Simulation summary

Task: estimate the GGA-PBEsol result for monoclinic K₇In₅Sb₄O₁₆ in #3.
Answer: mass density 4.771 g/cc, mean distance to the closest neighbouring atom 2.169 angstrom, unit cell dimension a 7.697 angstrom, b 7.941 angstrom, length of lattice vector c 9.061 angstrom and conventional-cell β 91.67 degrees

Task: estimate the r2SCAN+D3(BJ) result for trigonal Hf₂Sn₃Se₁₀ in #164.
Answer: mass density 6.435 g/cc, mean distance to the closest neighbouring atom 2.691 angstrom, unit cell dimension a 3.793 angstrom, length of lattice vector c 31.13 angstrom and ⟨d⟩ from the Se site to its 3 NNs 2.691 angstrom

Task: estimate the r2SCAN meta-GGA result for rock-salt lead sulfide (biaxially strained by +0.5% in the (110) plane).
Answer: mass density 7.405 g/cc, mean distance to the closest neighbouring atom 2.989 angstrom, minimum first-shell distance around S 2.989 angstrom, longest center-to-vertex distance in the S coordination polyhedron 3.002 angstrom and perpendicular strain ε⊥ along the (110) normal -0.376 %
Experiment gives unstrained PbS (galena, Fm-3m) a density of 7.6 g/cm³.

Q: What does r2SCAN meta-GGA give for cubic Ti₄IrRh₃As₄ in #215?
A: The mass density is 8.138 g/cc, the mean distance to the closest neighbouring atom is 2.540 angstrom, the unit cell dimension a is 5.872 angstrom and the ⟨d⟩ from the Ti site to its 4 NNs is 2.543 angstrom.

Task: estimate the r2SCAN meta-GGA result for FeMnCo2Pd8 in P-31m.
Answer: mass density 10.49 g/cc, mean distance to the closest neighbouring atom 2.660 angstrom, unit cell dimension a 4.756 angstrom, length of lattice vector c 8.724 angstrom and ⟨d⟩ from the Pd site to its 12 NNs 2.729 angstrom

Q: What does r2SCAN meta-GGA give for Sc2AgCu2 in I4/mmm?
A: The mass density is 6.383 g/cc, the mean distance to the closest neighbouring atom is 2.712 angstrom and the ⟨d⟩ from the Ag site to its 14 NNs is 3.095 angstrom.

Task: estimate the r2SCAN meta-GGA result for Zn2SnSiAs4 in Ama2.
Answer: mass density 5.093 g/cc, mean distance to the closest neighbouring atom 2.410 angstrom, unit cell dimension a 8.107 angstrom, b 8.099 angstrom, length of lattice vector c 11.46 angstrom and ⟨d⟩ from the Si site to its 4 NNs 2.439 angstrom

Q: What does r2SCAN meta-GGA give for tetragonal cadmium orthogermanate in #139?
A: The mass density is 7.445 g/cc, the mean distance to the closest neighbouring atom is 1.965 angstrom, the unit cell dimension a is 3.714 angstrom and the ⟨d⟩ from the Cd site to its 9 NNs is 2.548 angstrom.
When Cd2GeO4 (olivine, Pnma) is measured, the density is 6.4 g/cm³ (direct density measurement).